Calculated properties

At the PET-OMAD-S (machine-learned potential) level, B1 SiC shows an energy relative to the P63mc structure of 657.3 meV/atom.